We ran the learned potential PET-MAD, at its own relaxed structure and not DFT's on Ca3SnO4 (R3m) and found that its equilibrium volume predicted by a machine-learned interatomic potential is 14.52 A^3/atom, its formation energy ΔE$_f$ with structures relaxed and evaluated by a machine-learned interatomic potential is -2.671 eV per atom and its energy relative to competing phases from a machine-learning potential at its own optimized geometries is 133 meV/atom.

When monoclinic Sc$_5$Sb$_3$Te$_{12}$ (P2/m) (spin-unpolarized) is calculated with r2SCAN+rVV10, the volumetric mass density is 5.51 g/cc and the crystal binding energy relative to isolated atoms is 3.87 eV per atom.

We ran HSE on rhombohedral MgBe$_6$C$_2$N$_2$ (R-3m) and found that its calculated band gap is 2.47 eV.

When CuHfTaTe5 (P-1) is calculated with r2SCAN+rVV10, the formation energy from the elements is -0.52 eV per atom.

When hexagonal Tl$_2$S (P6$_3$/mmc) is calculated with r2SCAN+rVV10, the bulk modulus B is 19 GPa.

When tetragonal MgMo$_3$Co$_4$Ge$_4$ (I-42m) is calculated with r2SCAN+rVV10, the energy relative to the most stable decomposition products is -37 meV/atom.

When tetragonal SrTaCu$_2$As$_3$ (P4$_2$/mnm) is calculated with r²SCAN, the volumetric mass density is 6.80 g/cc, the crystal binding energy relative to isolated atoms is 4.28 eV per atom and the electronic density of states at the Fermi level N(E$_F$) is 0.011 per eV per atom.

We ran r2SCAN+DMFT at 600 K with a fixed double counting on tetragonal MgZr$_2$Fe$_2$ (P4/mbm) (double counting: fixed, bands: r2scan, kelvin: 600) and found that its minimum of the magnetic-ion character at the VBM and at the CBM (DMFT, 0 if gapless or if the gap is set by a wide band) is 0.00 %.

When rhombohedral InCmO$_3$ (R3c) is calculated with r²SCAN, the maximal altermagnetic spin-splitting energy is 0.15 eV, the mean altermagnetic spin-splitting energy ⟨ΔE⟩ is 0.013 eV and the altermagnetic (AM) stabilisation energy ΔE = min(E$_{non}$-AM) − min(E$_{AM}$) is 1.8 meV per magnetic atom.

When MnZr2S4 (Fd-3m) is calculated with r²SCAN, the net spin moment is 0.58 μ_B/atom.

When orthorhombic Ti$_4$MnInGaAl (Pmmm) is calculated with r²SCAN, the bulk modulus B is 104 GPa.

When monoclinic Bi$_2$RuO$_5$ (P2$_1$/c) is calculated with r²SCAN, the maximum magnetic moment on an individual atom is 1.06 Bohr magnetons, the magnetisation μ$_{0M}$ is 0.00 T and the energy by which FM order is favored over the best competing order is -88 meV per magnetic atom.

We ran r²SCAN on monoclinic AgNOF$_4$ (P2$_1$/m) and found that its net spin moment is 0.00 μ_B/atom.

We ran r²SCAN on the (110) surface of Li8Au (I4/mmm) and found that its work function Φ is 3.17 eV.

We ran r²SCAN on orthorhombic Zn$_4$SiN$_4$ (Pnma) and found that its average volume per atom is 13.3 A^3/atom.

When a (001) slab of SnCaN₂ (#122) is calculated with r2SCAN+rVV10 (remark: may be polar), the surface formation energy is 1.42 J/m^2.

When monoclinic Gd$_2$RuO$_5$ (C2/m) is calculated with r²SCAN, the average volume per atom is 13.5 A^3/atom.

We ran r²SCAN on Zn3AuInO5 (P3m1) and found that its calculated band gap is 0.35 eV.

When CoNi6Zn (Fm-3m) (double counting: fixed, kelvin: 600) is calculated with PBEsol+DMFT at 600 K with a fixed double counting, the minimum of the magnetic-ion character at the VBM and at the CBM (DMFT, 0 if gapless or if the gap is set by a wide band) is 0.00 %.

When GaSi3 (P-1) is calculated with r²SCAN, the net spin moment is 0.00 μ_B/atom.

When orthorhombic BaIn$_2$Te$_2$Se$_2$ (Cccm) is calculated with r2SCAN+rVV10, the volumetric mass density is 5.33 g/cc, the energy relative to the most stable decomposition products is 17 meV/atom and the crystal binding energy relative to isolated atoms is 3.65 eV per atom.

When Cu2FeSc2RhO7 (R3m) is calculated with r2SCAN+U, the net spin moment is 0.00 μ_B/atom.

We ran r2SCAN+DMFT at 600 K with a fixed double counting, paramagnetic on rhombohedral Y$_2$MoFe$_3$ (R-3m) (double counting: fixed, bands: r2scan, kelvin: 600) and found that its E$_g$ (DMFT, paramagnetic) is 0.0 eV.

We ran r²SCAN on CaFe2O4-type BaGd$_2$O$_4$ and found that its volumetric mass density is 7.57 g/cc, its energy relative to the most stable decomposition products is -32 meV/atom and its crystal binding energy relative to isolated atoms is 6.54 eV per atom.